a free-standing (100) film of 6 cation layers cut from polar orthorhombic (Pca21) ZrO2, polar axis c, at +1.5% biaxial strain, bare
functional: PBEsol in Quantum ESPRESSO on r2SCAN+rVV10 geometries
remark: not checked against measurements; it may have no barrier to the lower form; only metastable
surface energy per unit area (mean of both faces, relative to the equally strained crystal): 1.46 J/m²

substrate-free Hf0.5Zr0.5O2 film 5 cation layers thick, cut parallel to the (-111) plane of the monoclinic P21/c crystal, alternating planes of hafnium and zirconium, subjected to a biaxial strain of -3%, pristine surfaces
functional: LDA on r2SCAN+rVV10 geometries
remark: not checked against measurements
surface energy per unit area (mean of both faces, relative to the equally strained crystal): 1.24 J/m²
formation energy from unstrained monoclinic (P21/c) bulk: 359.1 meV per cation
excess energy of the equally strained parent bulk over the zero-strain bulk monoclinic polymorph (P21/c): 38.7 meV per cation
unsigned vacuum potential jump ΔV_vac between opposite faces: 0.07 eV

substrate-free HfO2 film 8 cation layers thick, cut parallel to the (011) plane of the monoclinic P21/c crystal, biaxially strained by +3%, no adsorbates
functional: r2SCAN on r2SCAN+rVV10 geometries
remark: not checked against measurements
surface energy per unit area (mean of both faces, relative to the equally strained crystal): 1.61 J/m²
formation energy from unstrained monoclinic (P21/c) bulk: 546.7 meV per cation
excess energy of the equally strained parent bulk over the zero-strain bulk monoclinic polymorph (P21/c): 48.9 meV per cation
unsigned vacuum potential jump ΔV_vac between opposite faces: 0.00 eV

(113)-oriented TiSi2 surface (No. 70), outer planes as cut: Ti/Si/Si/Si at depths of 0.0/0.2/0.8/1.0 Å, axes: 4.8 × 8.3 × 8.5 Å
functional: RPBE//rev-vdW-DF2
remark: not checked against measurements
surface energy per unit area: 2.09 J/m²